DFT results

compound; symmetry; system; theory; remark; result
spinel Sn3N4; Fd-3m; -; PBEsol; -; atomic volume 13.2 A^3/atom
orthorhombic TiTa; Cmmm; -; PBEsol; without LO-TO splitting; ω_max(Γ) 175 cm^-1
trigonal In2PSb; P3m1; -; LDA; -; "a-axis length 4.330 Å; unit-cell parameter c 7.161 Å; ρ 5.461 g/cc; mean distance to the closest neighbouring atom 2.600 Å; smallest first-neighbour distance of antimony 2.729 Å; longest Sb–X distance (X = first-shell neighbor) 2.797 Å"
tetragonal Hf3ZrO8; P-42m; -1% uniaxial deformation along [001]; PBEsol; -; "a-axis length 5.041 Å; unit-cell parameter c 5.104 Å; ρ 9.661 g/cc; mean distance to the closest neighbouring atom 2.053 Å; smallest first-neighbour distance of hafnium 2.041 Å; longest Hf–X distance (X = first-shell neighbor) 2.058 Å"
monoclinic PbZnO2; P2_1/m; -; rVV10; -; formation enthalpy -1.26 eV per atom
In3GaN4; P-43m; +1.2% biaxial strain in the (110) plane; mBJ; -; calculated Eg^dir 0.917 eV
monoclinic CaCdI4; P2/m; -; PBE+D3(BJ); -; bulk modulus K 15 GPa
WMo3; Cmmm; -4.5% uniaxial strain along [010]; EAM (force field); -; lowest zone-center optical phonon frequency (negative if imaginary) 91.08 cm^-1
monoclinic SnSi2O6; C2; -; HSE06; -; calculated Eg^dir 5.250 eV
tetragonal GaAlSb2; P-4m2; (001) biaxial strain, ε = -2%; PET-OMAD-S (machine-learned potential); -; lowest zone-center optical phonon frequency (negative if imaginary) 55.89 cm^-1
NbTiN2; P-6; -; SevenNet-l3i5 (machine-learned potential); -; lowest zone-center optical phonon frequency (negative if imaginary) 171.2 cm^-1
Hf2ZrTiO8; P-42m; -; HSE03; -; calculated Eg^dir 4.794 eV